Compound; Space group; Case; Theory; Result
orthorhombic ZrIrCu; Imma; -; r²SCAN; calculated band gap 0.0 eV
ScNiP; Pnma; (210) surface, no spin; r²SCAN; work function 3.8 eV
orthorhombic HfMoN2; Pmmn; elements: metals; r²SCAN; energy of the cheapest swap of two unlike atoms 0.56 eV
orthorhombic Sr4PdBi8; Pmm2; (113) facet; RPBE; adsorption energy of H by RPBE 0.25 eV